DFT results

- 3C-SiC (F-43m), Au on Si's site: HSE06 distance between Au and its nearest neighbor C in the -1 charge state 2.11 Å, magnitude of the Au displacement from its lattice site for defect charge -1 0.05 Å, distance between Au and its nearest neighbor C in the -2 charge state 2.13 Å, magnitude of the Au displacement from its lattice site for defect charge -2 0.00 Å